Calculated properties

Q: What does DFT (PBEsol) give for MnFe3Ni2 (space group P4/mmm) (remark: doubtful)?
A: The E_f is 0.0 eV per atom.

Task: estimate the SevenNet-l3i5 (machine-learned potential) result for Hf2GeSiO8 (space group I-4, tetragonal).
Answer: E_f -2.8 eV per atom

Task: estimate the DFT (PBE) result for B2NP (space group P3m1, trigonal).
Answer: E_f -0.2 eV per atom

Task: estimate the DFT (PBE) result for CsRbGeF6 (space group F-43m, cubic).
Answer: E_f -2.8 eV per atom